Calculated properties

Formula, System, Method, Remark, Result
gas-phase reaction WOF4(AsH3) → WOF4 + AsH3, -, a collision-limit estimate on PBE0-D3(BJ), not checked against measurements; at the collision or kT/h limit, log10 of an upper bound on the high-pressure rate constant in s⁻¹ (200 °C) 13.0
gas-phase reaction Mo(CO)5(NMe3) → Mo(CO)4(NMe3) + CO, -, a collision-limit estimate on r²SCAN-D4//PBE0-D3(BJ), not checked against measurements, log10 of an upper bound on the high-pressure rate constant in s⁻¹ (200 °C) 0.7
gas-phase reaction Ta(SiCl3)Cl4 → TaCl4 + SiCl3, -, a collision-limit estimate on r²SCAN-D4//PBE0-D3(BJ), not checked against measurements, log10 of an upper bound on the high-pressure rate constant in s⁻¹ (200 °C) 0.2
the gas-phase reaction MoCl5(NCMe) → MoCl5 + MeCN, NCMe: acetonitrile, a collision-limit estimate on r²SCAN-D4//PBE0-D3(BJ), not checked against measurements, log10 of an upper bound on the high-pressure rate constant in s⁻¹ (200 °C) 10.3; log10 of an upper bound on the high-pressure rate constant in s⁻¹ (300 °C) 11.6; log10 of an upper bound on the high-pressure rate constant in s⁻¹ (400 °C) 12.4
gas-phase reaction [Zn(Me-amd)2]2 → 2 Zn(Me-amd)2, "Me-amd: N,N'-dimethylacetamidinato", a collision-limit estimate on PBE0-D3(BJ), not checked against measurements, log10 of an upper bound on the high-pressure rate constant in s⁻¹ (200 °C) 6.2; log10 of an upper bound on the high-pressure rate constant in s⁻¹ (300 °C) 8.7; log10 of an upper bound on the high-pressure rate constant in s⁻¹ (400 °C) 10.4
the gas-phase reaction [RhCl(CO)2]2 → 2 RhCl(CO)2, -, a collision-limit estimate on ωB97M-V//PBE0-D3(BJ), not checked against measurements, log10 of an upper bound on the high-pressure rate constant in s⁻¹ (200 °C) -8.2; log10 of an upper bound on the high-pressure rate constant in s⁻¹ (300 °C) -3.3; log10 of an upper bound on the high-pressure rate constant in s⁻¹ (400 °C) 0.2
gas-phase reaction Ag(hfac)(PH3) → Ag(hfac) + PH3, hfac: hexafluoroacetylacetonato, a collision-limit estimate on CCSD(T)//PBE0-D3(BJ), not checked against measurements, log10 of an upper bound on the high-pressure rate constant in s⁻¹ (200 °C) 3.8; log10 of an upper bound on the high-pressure rate constant in s⁻¹ (300 °C) 6.2; log10 of an upper bound on the high-pressure rate constant in s⁻¹ (400 °C) 7.8
gas-phase reaction Pd(PF3)4 → Pd(PF3)3 + PF3, -, a collision-limit estimate on ωB97M(2)//PBE0-D3(BJ), not checked against measurements, log10 of an upper bound on the high-pressure rate constant in s⁻¹ (200 °C) 9.8; log10 of an upper bound on the high-pressure rate constant in s⁻¹ (300 °C) 11.6; log10 of an upper bound on the high-pressure rate constant in s⁻¹ (400 °C) 12.8
the gas-phase reaction Ca(C5Me5)2 → Ca(C5Me5) + C5Me5, -, a collision-limit estimate on r²SCAN-D4//PBE0-D3(BJ), not checked against measurements, log10 of an upper bound on the high-pressure rate constant in s⁻¹ (200 °C) -17.1; log10 of an upper bound on the high-pressure rate constant in s⁻¹ (300 °C) -10.8; log10 of an upper bound on the high-pressure rate constant in s⁻¹ (400 °C) -6.3
gas-phase reaction VCl3I → VCl3 + I, -, a collision-limit estimate on CCSD(T)//PBE0-D3(BJ), not checked against measurements; the program warned about an electronic state, log10 of an upper bound on the high-pressure rate constant in s⁻¹ (200 °C) -2.1; log10 of an upper bound on the high-pressure rate constant in s⁻¹ (300 °C) 1.2; log10 of an upper bound on the high-pressure rate constant in s⁻¹ (400 °C) 3.4
gas-phase reaction [GaMe2(OAc)]2 → 2 GaMe2(OAc), -, a collision-limit estimate on ωB97M-V//PBE0-D3(BJ), not checked against measurements, log10 of an upper bound on the high-pressure rate constant in s⁻¹ (200 °C) 10.1; log10 of an upper bound on the high-pressure rate constant in s⁻¹ (300 °C) 11.7; log10 of an upper bound on the high-pressure rate constant in s⁻¹ (400 °C) 12.7
the gas-phase reaction Ni(PF3)3 → Ni(PF3)2 + PF3, -, a collision-limit estimate on r²SCAN-D4//PBE0-D3(BJ), not checked against measurements, log10 of an upper bound on the high-pressure rate constant in s⁻¹ (200 °C) 0.0; log10 of an upper bound on the high-pressure rate constant in s⁻¹ (300 °C) 3.3; log10 of an upper bound on the high-pressure rate constant in s⁻¹ (400 °C) 5.6
gas-phase reaction InMe2(SiH3) → InMe2 + SiH3, -, a collision-limit estimate on ωB97M-V//PBE0-D3(BJ), not checked against measurements, log10 of an upper bound on the high-pressure rate constant in s⁻¹ (200 °C) -11.3; log10 of an upper bound on the high-pressure rate constant in s⁻¹ (300 °C) -6.2; log10 of an upper bound on the high-pressure rate constant in s⁻¹ (400 °C) -2.6
gas-phase reaction Pt(PF3)2 → Pt(PF3) + PF3, -, a collision-limit estimate on PBE0-D3(BJ), not checked against measurements, log10 of an upper bound on the high-pressure rate constant in s⁻¹ (300 °C) 0.5